Q: What does scalar-relativistic ωB97M-V give for a free pair of neutral aluminum and ruthenium atoms (lowest electronic state found, classical scattering, repulsive part of the potential, vs. center-of-mass energy) (remark: not checked against measurements)?
A: The σm at 100 eV is 3.59 Å², the σm at 300 eV is 2.17 Å², the σm at 1000 eV is 1.07 Å² and the σm at 3000 eV is 0.514 Å².

Q: What does scalar-relativistic r2SCAN give for a free pair of neutral sodium and xenon atoms (lowest electronic state found, classical scattering, repulsive part of the potential, vs. center-of-mass energy) (remark: not checked against measurements; the basis may hold a barely bound electron too tightly)?
A: The σm at 3000 eV is 0.526 Å².

Task: estimate the scalar-relativistic CCSD(T) result for an isolated pair of neutral Cd and Xe atoms (lowest electronic state found, classical scattering by the repulsive part of the potential, by centre-of-mass energy) (remark: not checked against measurements).
Answer: σm at 100 eV 5.69 Å² and σm at 300 eV 3.66 Å²

Task: estimate the scalar-relativistic r2SCAN result for a free pair of neutral yttrium and ruthenium atoms (lowest electronic state found, classical scattering, repulsive part of the potential, vs. center-of-mass energy) (remark: not checked against measurements).
Answer: σm at 100 eV 4.43 Å², σm at 300 eV 2.98 Å², σm at 1000 eV 1.72 Å² and σm at 3000 eV 0.902 Å²

Task: estimate the scalar-relativistic r2SCAN result for a free pair of neutral sodium and manganese atoms (lowest electronic state found, classical scattering, repulsive part of the potential, vs. center-of-mass energy) (remark: not checked against measurements).
Answer: σm at 100 eV 2.80 Å², σm at 300 eV 1.51 Å², σm at 1000 eV 0.697 Å² and σm at 3000 eV 0.319 Å²

Q: What does scalar-relativistic r2SCAN give for a free pair of neutral yttrium and tin atoms (lowest electronic state found, classical scattering, repulsive part of the potential, vs. center-of-mass energy) (remark: not checked against measurements)?
A: The σm at 100 eV is 5.40 Å², the σm at 300 eV is 3.33 Å², the σm at 1000 eV is 1.85 Å² and the σm at 3000 eV is 0.981 Å².

Task: estimate the scalar-relativistic CCSD(T) result for an isolated pair of neutral Be and Re atoms (lowest electronic state found, classical scattering by the repulsive part of the potential, by centre-of-mass energy) (remark: not checked against measurements).
Answer: σm at 100 eV 2.37 Å², σm at 300 eV 1.33 Å², σm at 1000 eV 0.625 Å² and σm at 3000 eV 0.276 Å²

Q: What does scalar-relativistic MP2 give for a free pair of neutral silicon and vanadium atoms (lowest electronic state found, classical scattering, repulsive part of the potential, vs. center-of-mass energy) (remark: not checked against measurements)?
A: The σm at 100 eV is 3.06 Å², the σm at 300 eV is 1.81 Å², the σm at 1000 eV is 0.816 Å² and the σm at 3000 eV is 0.365 Å².